First-principles data

Calculations on copper (001) bonded to V-terminated vanadium aluminum carbide (0001) with r²SCAN+rVV10 yield a work of separation of 4.46 J/m², a work of adhesion (at most twice the metal's surface energy) of 4.04 J/m², a contact angle of 0 degrees and a spacing of 2.08 Å.